Simulation summary

formula	symmetry	functional	magnetic moment [μB/atom]
Ag4PdF7	P1	r2SCAN meta-GGA	0.08
WGd3O6Cl3	#176	r2SCAN meta-GGA	1.62
Cr4CoZnO8	#216	r²SCAN+U	0.00
CuSnB2O6	#2	r²SCAN+U	0.00
MnY4OSe6	#186	r2SCAN meta-GGA	0.00
PtPd4V5	#123	r2SCAN meta-GGA	0.00
NiMn3Nb2	#194	r2SCAN meta-GGA	0.00
CuGeO3	#55	r²SCAN+U	0.00
NaCuNi2F8	Cmmm	r²SCAN+U	0.00
In2CoSc3Y3	#189	r2SCAN meta-GGA	0.24
AuFe4Zr5	#123	r2SCAN meta-GGA	0.00
PuRb2Te3	#12	r²SCAN+rVV10	0.00
Rh2Co3Se8	#12	r2SCAN meta-GGA	0.00
In5Np2Cl12	C2/m	r²SCAN+U	0.37
CaNb2F11	Ibam	r2SCAN meta-GGA	0.07
MoCrCa2O6	#14	r²SCAN+U	0.00
CeCI	C2/m	r²SCAN+rVV10	0.00
NpMnKO6	#149	r2SCAN meta-GGA	0.00
Cu2Tl2RbF7	#139	r2SCAN meta-GGA	0.00
ZnMn2CrN	#123	r2SCAN meta-GGA	0.00
SnUTe4	#36	r²SCAN+rVV10	0.33
Rh4Ni2Zr2B	#139	r2SCAN meta-GGA	0.04
Cr2TiB2	#139	r2SCAN meta-GGA	0.00
PuSr3O6	#148	r²SCAN+U	0.20